Computed values

According to r2SCAN, tetragonal NiIrCu$_6$ [P4/mmm] ((001) in-plane biaxial strain of +1%) has a density of states within about 0.2 eV of the Fermi level of 0.662 states/eV per atom, an energy relative to the unstrained cell of 0.647 meV/atom and a mean in-plane stress, positive in tension of 0.536 GPa.
According to r2SCAN, FeCu2Pt2Pd4 [Imm2] has a density of states within about 0.2 eV of the Fermi level of 0.555 states/eV per atom, a spin polarisation near the Fermi level of -19.42 % and a largest spin moment on one atom of 3.419 μB.
According to r2SCAN, orthorhombic Ta$_2$MoGe$_2$Si$_4$ [C222] has a density of states within about 0.2 eV of the Fermi level of 0.215 states/eV per atom.
According to PBEsol, orthorhombic Fe$_2$Co$_3$Pt$_2$Ni [Pmm2] has a density of states within about 0.2 eV of the Fermi level of 0.938 states/eV per atom, a spin polarisation near the Fermi level of -60.07 % and a largest spin moment on one atom of 2.709 μB.
According to HSE06, Pt4Cd3Al [I4/mmm] has a density of states within about 0.2 eV of the Fermi level of 0.199 states/eV per atom, a shear modulus (Hill average) of 58.15 GPa, a Young's modulus (Hill average) of 155.9 GPa, an elastic constant C11 of 214.5 GPa, an elastic constant C12 of 134.1 GPa and an elastic constant C13 of 137.0 GPa.
According to r2SCAN, trigonal NbWMoS$_6$ [P3m1] (+3% strain along the [11-20] axis, no transverse cell relaxation) has a density of states within about 0.2 eV of the Fermi level of 0.301 states/eV per atom.
According to revTPSS, trigonal InScPt$_2$Ga$_2$ [P-3m1] (under 2.5 GPa) has a density of states within about 0.2 eV of the Fermi level of 0.438 states/eV per atom.
At the r2SCAN+D3(BJ) level, TaTi2Se6 [C2/m] (on the lattice of TaSn2Se6) shows a density of states within about 0.2 eV of the Fermi level of 0.538 states/eV per atom, a spin polarisation near the Fermi level of 76.21 % and a largest spin moment on one atom of 0.359 μB.
According to BLYP, tetragonal V$_5$Ru$_4$Ni [P4/mmm] has a density of states within about 0.2 eV of the Fermi level of 1.424 states/eV per atom.
According to r2SCAN, Y3Zn4Al2 [C2/m] has a density of states within about 0.2 eV of the Fermi level of 0.579 states/eV per atom.
According to HSE06, orthorhombic V$_5$Ge [Cmmm] ((100) in-plane biaxial strain of +1.5%) has a density of states within about 0.2 eV of the Fermi level of 0.484 states/eV per atom.
At the r2SCAN level, InBi [P-6m2] (remark: doubtful: the k-mesh, or the interpolation on it, may be too coarse) shows a density of states within about 0.2 eV of the Fermi level of 0.513 states/eV per atom.
At the TM level, CdZr3N [Cmcm] shows a density of states within about 0.2 eV of the Fermi level of 0.598 states/eV per atom.
At the PBEsol level, Ba2IrHgN [P4/mmm] shows a density of states within about 0.2 eV of the Fermi level of 0.483 states/eV per atom.
According to r2SCAN+rVV10, Fe3Pd4 [R3] (remark: doubtful: the average over energy may be far from the value at the Fermi level itself, and can even change the other way) has a density of states within about 0.2 eV of the Fermi level of 0.712 states/eV per atom.
At the r2SCAN level, tetragonal Ir$_3$Pt$_2$Al$_5$ [P4/mmm] (+2% equibiaxial strain in (001), other strain components zero) shows a density of states within about 0.2 eV of the Fermi level of 0.249 states/eV per atom, an energy relative to the unstrained cell of 16.93 meV/atom and a mean in-plane stress, positive in tension of 9.168 GPa.
According to TM, V5CoSi2 [P-4m2] has a density of states within about 0.2 eV of the Fermi level of 0.759 states/eV per atom.
At the HSE06 level, TiRuRhTl [F-43m] shows a density of states within about 0.2 eV of the Fermi level of 0.084 states/eV per atom.
At the HSE06 level, cubic Y$_2$AuCd [Fm-3m] shows a density of states within about 0.2 eV of the Fermi level of 0.496 states/eV per atom and a mean Fermi velocity of 6.714 10⁵ m/s.
At the MS0 level, hexagonal Cr$_2$ZnN [P6$_3$/mmc] shows a density of states within about 0.2 eV of the Fermi level of 0.834 states/eV per atom.
At the PBEsol level, AlHfTi2N4 [P2/m] shows a density of states within about 0.2 eV of the Fermi level of 0.371 states/eV per atom.
At the r2SCAN+SOC level, SnTiH6 [Fm-3m] shows a density of states within about 0.2 eV of the Fermi level of 0.803 states/eV per atom, a largest spin moment on one atom of 1.468 μB and a largest orbital moment on one atom, in size of 0.065 μB.
According to HSE06, tetragonal LaNiO$_2$ [P4/mmm] (+2.4% strain along the [001] axis, no transverse cell relaxation) has a density of states within about 0.2 eV of the Fermi level of 0.066 states/eV per atom, a spin polarisation near the Fermi level of 71.36 %, a largest spin moment on one atom of 1.028 μB, an energy relative to the unstrained cell of 6.084 meV/atom and a uniaxial stress, positive in tension of 6.004 GPa.
According to r2SCAN, tetragonal ZrVCu$_2$Ga$_4$ [P4mm] (+3% strain along the [100] axis, no transverse cell relaxation) has a density of states within about 0.2 eV of the Fermi level of 0.517 states/eV per atom, an energy relative to the unstrained cell of 8.398 meV/atom and a uniaxial stress, positive in tension of 5.740 GPa.